r2SCAN+rVV10 run on CdCs₂Te₂ (space group Ibam, #72), (010) facet finished: surface energy per unit area = 0.2 J/m^2
r2SCAN run on Ga₂ZnCu₃Ni₈Ge₅ (space group Amm2, #38) finished: magnetization M = 0.0 μB/atom
HSE06 run on boron nitride (space group R3m, #160) finished: computed energy band gap = 6.6 eV; vs lab value: BN (phase not stated): band gap 6.0 eV
r2SCAN+rVV10 run on WSnTiO₇ (space group P2₁/c, #14) finished: density = 6.77 g/cc, cohesive energy (E_coh) = 6.15 eV/atom
r2SCAN run on magnesium metaniobate (space group Pbcn, #60) finished: magnetization M = 0.0 μB/atom
r2SCAN run on Au₂CuTi₅ (space group P4/mmm, #123) (remark: the magnetic order is undecided) finished: magnetization M = 0.0 μB/atom
HSE06 run on GdCuHg6Zn8Se8S8 (space group Cm) finished: computed energy band gap = 1.4 eV
r2SCAN run on InLa₂Ge₂ (space group P4/mbm, #127), (211) facet finished: surface energy per unit area = 0.8 J/m^2